Calculated properties

When Mo(NH$_2$)F$_6$* dissociation to Mo(NH)F$_6$* and H* on the Mo/N termination of β-Mo$_2$N(001) is calculated with rev-vdW-DF2 (remark: this method puts whole depositions too far uphill), the reaction energy at infinite separation of the adsorbed species is 0.32 eV. When Fe on Sn's site in rutile SnO2 [P42/mnm] (charge +1, spin 3/2, about D2h symmetry, nucleus: Sn with 6 O at 2.06 to 2.09 Å, 5.86 Å from the atom with the most spin, mean of 4 alike) is calculated with PBEsol on HSE06 geometries (remark: the ground state is unsure; the isotropic part lacks core polarization), the a$_{iso}$(¹¹⁹Sn) is -3.66 MHz and the anisotropic ¹¹⁹Sn hyperfine coupling constant b (A∥ = a + 2b) is -0.58 MHz. We ran r²SCAN+rVV10 on wurtzite AlN with Zn on 8.33% of the cation sites and Ge on 8.33% of the cation sites (stress-free, one quasi-random Al40Zn4Ge4N48 cell) and found that its density (ρ) is 3.779 g/cm3, its effective polar phonon frequency perpendicular to c is 647 cm⁻¹ and its effective polar phonon frequency parallel to c is 597 cm⁻¹. We ran a collision-limit estimate on CCSD(T)//PBE0-D3(BJ) with Lindemann falloff on the gas-phase reaction Cu(P(CH3)3)(acac) → Cu(acac) + P(CH3)3 (acac: acetylacetonate) (remark: not checked against measurements) and found that its decadic logarithm of the maximum rate coefficient in s⁻¹ at 300 °C in 100 Pa of N$_2$ is 1.8. When the reaction HfCl4 → HfCl3* + Cl* at a full inhibitor layer of butyltrihydroxysilane (bound by Si(nBu)(OH)3 → SiC4H11O3* + ½ H2; 5.4 per nm²), less one molecule per cell, on clean W(110) surface (1.48 nm² supercell, gas pressure 10 Pa) is calculated with transition-state theory on optB88-vdW//r²SCAN+rVV10 (remark: not checked against measurements; from a constrained structure, not a true saddle; the inhibitors move aside, over an unknown barrier; the reference layer relaxed to a lower form; the top may be a constrained point on the way into the layer; with estimated vibrations), the decadic logarithm of the rate coefficient in s⁻¹ for reaction out of the adsorbed state at 250 °C is -12.2. When F occupying the oxygen site in a-InGaZnO$_4$ cooled from the melt at 3 K/ps (O site originally coordinated by Ga (1.85 Å) and three Zn (2.03, 2.07 and 2.09 Å)) is calculated with DFT (r2SCAN) (remark: a learned potential made the glass; not checked against measurements; one site in one model), the V_O filling energy per ½F$_2$ (charge 0 vacant, +1 occupied, ε$_F$ at the CBM, negative if energy is released) is -5.06 eV and the V_O filling energy per ½F$_2$ (charge +2 vacant, +1 occupied, ε$_F$ at the CBM, negative if energy is released) is -4.38 eV. When the band of the rock of SiH2 bonded to I and O (mixed with the twist of SiH2 bonded to I and O; skeletal bend at SiH2 bonded to I and O; one mode per cell) at the reacting site after the step O-H* + SiH2I2 → O-SiH2I* + HI on α-cristobalite SiO$_2$(101) slab bearing 4.9 single silanols (≡Si-OH) per square nanometer of surface (1.6 nm² supercell) is calculated with r²SCAN+rVV10 (remark: such values missed their lab check in r2SCAN+rVV10; the product may have lower forms), the harmonic normal-mode frequency is 592 cm⁻¹ and the harmonic wavenumber after deuteration (H → D) is 440 cm⁻¹. When off-center C_Rh in RhAl [Pm-3m] is calculated with r²SCAN + defect scattering theory (remark: not checked against measurements; may not be converged with the cell's size), the dρ_0/dc (c → 0) is 36.6 μΩ cm per at.%.